{"compound": "Pd4SiP(110) surface", "space_group": "I4_1/amd, #141", "system": "8.0 Å slab", "method": "optB88-vdW", "work function Φ [eV]": 4.93}
{"compound": "AlNi2V(110) surface", "space_group": "P4/mmm, #123", "system": "3.7 Å slab", "method": "DFT-PBEsol", "work function Φ [eV]": 4.51}
{"compound": "RuZr3O(110) surface", "space_group": "Cmcm, #63", "system": "6.3 Å slab", "method": "HSE12", "work function Φ [eV]": 3.01}
{"compound": "AuPd5(010) surface", "space_group": "C2/m, #12", "system": "8.3 Å slab", "method": "r2SCAN+SOC", "work function Φ [eV]": 4.65}
{"compound": "Al6Zn2Ni(10-10) surface", "space_group": "P-62m, #189", "system": "17.9 Å slab", "method": "HSE12s", "remark": "doubtful", "work function Φ [eV]": 4.45}
{"compound": "SrCa4Mg", "system": "(110) film, about 8 Å thick (on the ordered crystal's own axes), with Cd for the outermost Ca", "method": "DFT-HSE06", "work function Φ [eV]": 3.05}
{"compound": "ZnIrLa", "system": "thin film exposing the (11-20) face, approx. thickness 11 Å, Co instead of the outermost Ir", "method": "DFT-PBEsol", "work function Φ [eV]": 3.33}
{"compound": "LaAuCuGa2", "space_group": "P4/nmm", "system": "(110) surface, 6.5 Å film", "method": "r2SCAN+rVV10", "work function Φ [eV]": 3.89}
{"compound": "TaTe2", "space_group": "P-6m2, #187", "system": "2D sheet, number of layers: 2", "method": "OFR2", "work function Φ [eV]": 4.97}
{"compound": "GaCrNbC(11-20) surface", "space_group": "P6_3mc, #186", "system": "6.0 Å slab", "method": "DFT-PBEsol", "work function Φ [eV]": 3.80}
{"compound": "Au2RhNb2(110) surface", "space_group": "Immm, #71", "system": "9.3 Å slab", "method": "DFT-r2SCAN", "work function Φ [eV]": 4.80}
{"compound": "W2NbZrN4(11-20) surface", "space_group": "P-6m2, #187", "system": "4.4 Å slab", "method": "DFT-HSE06", "work function Φ [eV]": 3.80}